DFT results

Compound; Symmetry; Case; Method; Remark; Result
cerium zirconium oxide (Ce3ZrO8); C2/m; -; DFT (PBEsol); -; "density 7.066 g/cm³; mean distance to the nearest neighbour 2.253 Å; lattice constant a 12.42 Å; lattice constant b 3.772 Å; lattice constant c 6.512 Å; β of the conventional cell 99.90 °"
BaTeF6; Fdd2; +2% uniaxial strain along [010]; r2SCAN meta-GGA; doubtful; electron effective mass 3.92 electron masses
cesium gallium rhenium oxide (CsGaRe2O6); P4/mmm; -2% biaxial strain in the (001) plane; DFT (PBEsol); -; "lattice constant a 5.810 Å; lattice constant c 3.822 Å; density 8.639 g/cm³; mean distance to the nearest neighbour 1.986 Å; shortest distance from Ga to its first shell of neighbours 1.862 Å; longest distance from Ga to its first shell of neighbours 1.862 Å"
Pb2SSe; R-3m; +4.5% biaxial strain in the (0001) plane, other dimensions held; DFT (PBE); -; lowest optical phonon at the zone centre (negative if imaginary) -66.77 cm⁻¹